Calculated properties

monoclinic Rb₂KNaCu₂As₂ (space group Pm) by PET-OMat-S (machine-learned potential) → volume 29.0 Å³ per atom
monoclinic TaWMo₂Se₈ (tantalum tungsten molybdenum selenide) (space group Cm), neutral Mo_{Se} (site 8 of 8), supercell size: 24 atoms by HSE06 → density of states within about 0.4 eV of the Fermi level 0.032 states/eV per atom
orthorhombic Pt-Ag-Cu compound PtAg₂Cu₃ (space group Pmmm), Zn_{Ag}, 1 of 12 replaced by PBEsol → density of states within about 0.4 eV of the Fermi level 0.336 states/eV per atom
monoclinic Sr-Ga compound Sr₃Ga₈ (space group C2/m), Sn_{Ga} (site 2 of 4), 1 of 24 replaced by PET-MAD-S 1.6 (machine-learned potential) → substitution energy -0.04 eV
trigonal Ca-Pd-Au-In compound Ca₂PdAu₃In₂ (space group P3m1), neutral V_{Au} (next to 3 Au, 4 Ca, 3 In and 1 Pd), supercell size: 32 atoms by r2SCAN+SOC → density of states within about 0.4 eV of the Fermi level 0.433 states/eV per atom
monoclinic TaW₃SSe₇ (space group Cm) by HSE06 (remark: doubtful: the cell's symmetry or starting geometry may have kept it from a lower structure) → density of states within about 0.4 eV of the Fermi level 0.189 states/eV per atom
Au4SiO4 (space group P42/n) by SevenNet-l3i5+D3(BJ) (machine-learned potential) (remark: doubtful: it relaxed to a cell whose proportions differ from the given one's by over 8%) → volume 14.4 Å³ per atom
(112̄0)-oriented rhombohedral HgGa₄P₄Se surface (space group R3m), 3.9-Å-thick slab by r2SCAN → electron affinity 3.85 eV
Bi3AsS3 (space group P21/m), neutral Bi vacancy (next to 1 As and 6 S), 28-atom cell by vdW-DF3-opt2 → calculated widest gap near the Fermi level 0.658 eV, calculated gap between filled and empty levels 0.000 eV
monoclinic Hf₃ZrS₂Se₆ (space group Pm), free-standing 2D crystal, thickness 1 layer by rVV10 → cleavage energy 0.38 J/m²
Ti2MnIr2NiAl2 (space group P-4m2), Fe substituting for Ni, 1 in 4 by TM → density of states within about 0.4 eV of the Fermi level 0.465 states/eV per atom
orthorhombic BiInSe₃ (bismuth indium selenide) (space group Pnma), (0 0 1)-oriented surface, 13.5-Å-thick slab by HSE03+SOC → ionization potential 5.86 eV
(1 0 0)-oriented tetragonal EuFCl surface (space group P4/nmm), 6.0-Å-thick slab by PBEsol → ionization potential 2.39 eV
(112̄0)-oriented hexagonal Ti-Pt-Ag-Al compound Ti₂PtAgAl₂ surface (space group P6̄m2), 8.8-Å-thick slab by LDA (remark: doubtful: it includes the strain energy of another functional's geometry) → surface energy 1.93 J/m²
rhombohedral Rb₄CdCl₆ (rubidium cadmium chloride) (space group R3̄c), Na_{Rb} (8-fold site), 1 of 16 replaced by HSE06 → calculated widest gap near the Fermi level 5.269 eV, calculated gap between filled and empty levels 5.269 eV
hexagonal Mn-Cu-Ga compound MnCuGa (space group P6₃/mmc) by PBEsol → lattice constant a 4.086 Å, lattice constant c 5.255 Å
Hf2TiGeO8 (space group Pmmm), neutral Hf vacancy (site 1 of 2), 36-atom cell by r2SCAN+D3(BJ) → calculated widest gap near the Fermi level 1.227 eV, calculated gap between filled and empty levels 0.000 eV
(112̄0)-oriented hexagonal Sr-Cu compound SrCu₃ surface (space group P6₃/mmc), 10.4-Å-thick slab by PET-MAD-S 1.6 (machine-learned potential) → surface energy 1.05 J/m²
monoclinic Ba₃IrO₆ (barium iridium oxide) (space group C2/m), (0 1 0)-oriented surface, 6.0-Å-thick slab by r2SCAN (remark: not the ground state) → largest spin moment on one atom 1.234 μB
MgTl2SiTeSe3 (space group Cm) by r2SCAN → energy of formation -0.71 eV per atom
cubic Rh₄Co₄Hg₄AlGa₃ (space group P4̄3m) by SOGGA → net moment 0.05 μB per atom
Rb3Ag3As2 (space group R-3m) by PBEsol → elastic constant C44 10.92 GPa, highest zone-centre vibration of the computed cell 237.8 cm⁻¹, Poisson's ratio (Hill average) 0.316, longitudinal speed of sound in a polycrystal 2.679 km/s, transverse speed of sound in a polycrystal 1.390 km/s, elastic Debye temperature 150.7 K
orthorhombic Na₂SnI₂Cl₂ (space group Cmmm) by HSE06 → energy of formation -1.29 eV per atom
Hf2CuSi4 (space group Cmcm), (001) surface, 7.3 Å film by LDA → work function 4.33 eV